Calculated properties

compound & space group & functional & volume per atom [Å^3/atom] \\
\hline
Ca3CTe & Pm-3m & DFT (r2SCAN) & 25.2 \\